First-principles data

strained Pt/Co<sub>3</sub>/Pd<sub>1</sub>/Ag<sub>1</sub> heterostructure (ε = −2%) / PBEsol / strain energy of the magnetic and capping layers: 2.10 J m⁻²